Computed values

B_Ge at the a-Ti0.62(Si,Ge)0.38/Si0.5Ge0.5 contact (plane 2, site 2, 2 Ge + 2 Si neighbours, sample 1) was studied in r2SCAN (VASP, unrelaxed, k points: 2), where its E_seg relative to the bulk equals -0.05 eV and its Φ_Bn shift equals 0.297 eV.
Within HSE06 (VASP, unrelaxed), phosphorus replacing silicon at site 1 (surrounded by 2 Ge and 2 Si) in atomic layer 2 of sample 15 of an amorphous Ti0.50(Si,Ge)0.50 contact on Si0.5Ge0.5 is found to have an E_seg relative to the bulk of -0.95 eV and a Φ_Bn shift of -0.690 eV.
Within HSE06 + SOC, the Ga-for-Si substitution at plane 4, site 1 (4-fold coordinated by Si) in a-Ti0.50Si0.50-on-Si contact sample 14 is found to have an E_seg relative to the bulk of -0.89 eV and a Φ_Bn shift of 0.598 eV.
sample 2 of the Si/amorphous Co0.50Si0.50 junction with Si replaced by P at site 1 of the film (neighbour shell of 1 Co and 4 Si) was studied in HSE06 + SOC, where its E_seg relative to the bulk equals -1.05 eV and its Φ_Bn shift equals -0.230 eV.